- Al₂BGaP₄ (R3m, no. 160): r2SCAN volume 18.3 Å³ per atom